Computed values

* HfMnAuRh (space group F4̄3m): r2SCAN meta-GGA density of electronic states g(E) within roughly 0.2 eV on either side of the Fermi level 0.569 states/eV per atom, avg. Fermi velocity vF 6.108 10⁵ m/s, spin polarisation of the electronic states near the Fermi level -13.34 %, maximum atom-resolved spin moment 4.287 Bohr magnetons
* Ti3S2Se3Te (space group P3m1), +5.4% shear strain between [11-20] and [1-100]: HSE06 hybrid DFT density of electronic states g(E) within roughly 0.2 eV on either side of the Fermi level 0.204 states/eV per atom